[B3LYP-D4/C-PCM with no outer waters] aqueous [Bi(C2H3N3)2(H2O)6]³⁺, square antiprismatic, singlet, ligand bound by 2 ring N, protonated at ring N ×2; ligand, in any protonation state: 1,2,4-triazole: shortest bond length from Bi to the ligand's ring N = 2.475 Å, longest bond length from Bi to the ligand's ring N = 2.483 Å, distance from Bi to the nearest coordinated water oxygen = 2.492 Å, length of the longest bismuth–water bond = 2.606 Å